## CaYCo2Ge2 (C2/m)
r²SCAN results
remark: doubtful: it relaxed to a cell whose proportions differ from the given one's by over 8%
volume: 19.0 Å³/atom

## MnBeZn2O4 (I-42m), -2.4% uniaxial strain along [110]
r²SCAN+rVV10 results
volume: 10.4 Å³/atom